Compound & Space group & System & Method & Result \\
\hline
Pt$_2$In & P6$_3$/mmc & -2% biaxial strain in the (0001) plane & LDA (VWN) & density of states within about 0.2 eV of the Fermi level 0.270 states/eV per atom \\
B2 NiMn & - & - & DFT-LDA & density of states within about 0.2 eV of the Fermi level 1.057 states/eV per atom; mean Fermi velocity 3.005 10⁵ m/s; spin polarisation near the Fermi level -28.92 %; largest spin moment on one atom 3.140 μB \\
CoCuAl & I4mm & - & WC & density of states within about 0.2 eV of the Fermi level 0.484 states/eV per atom; mean Fermi velocity 3.879 10⁵ m/s \\
Zr$_6$CrSb$_2$ & P$\bar{6}$2m & -0.5% uniaxial strain along [1-100] & r²SCAN & density of states within about 0.2 eV of the Fermi level 0.844 states/eV per atom; energy relative to the unstrained cell 0.091 meV/atom; uniaxial stress, positive in tension -0.318 GPa \\
CaNi$_2$Ga & P6$_3$/mmc & on the lattice of LaNi2Ga & GGA-PBEsol & density of states within about 0.2 eV of the Fermi level 0.636 states/eV per atom \\
Ge3S2Te4 & P3m1 & at 2 GPa & GGA-PBEsol & density of states within about 0.2 eV of the Fermi level 0.631 states/eV per atom \\
MnFe$_2$Si$_3$ & Cmmm & on the lattice of MnFe2Ge3 & r²SCAN+rVV10 & density of states within about 0.2 eV of the Fermi level 0.484 states/eV per atom; spin polarisation near the Fermi level 18.24 %; largest spin moment on one atom 2.665 μB \\
In$_3$Te$_4$ & R$\bar{3}$m & -3% uniaxial strain along [0001] & vdW-DF & density of states within about 0.2 eV of the Fermi level 0.216 states/eV per atom \\
Zr$_6$RuC & P$\bar{1}$ & on the lattice of Zr6RuO & HSE & density of states within about 0.2 eV of the Fermi level 0.462 states/eV per atom \\
Sc4Ti2N & I4/mmm & - & HSE & density of states within about 0.2 eV of the Fermi level 0.411 states/eV per atom; spin polarisation near the Fermi level -52.02 %; largest spin moment on one atom 1.596 μB \\
Fe$_3$NiSi$_4$ & R3 & - & AM05 & density of states within about 0.2 eV of the Fermi level 0.554 states/eV per atom; spin polarisation near the Fermi level -58.99 %; largest spin moment on one atom 0.655 μB \\
TaW$_4$Mo$_4$ & I4/mmm & - & HISS & density of states within about 0.2 eV of the Fermi level 0.326 states/eV per atom \\